Computed values

- Cd5Se4S in P3m1, (11-21) surface: r2SCAN+rVV10 surface energy per unit area 0.51 J m⁻²
- Ru2Ca3O7 in Cmc2_1: PBEsol+DMFT at 600 K magnetic-ion share of the DMFT DOS at the gap edge where that share is smaller (0 if gapless or if a wide band sets the gap) 0.00 %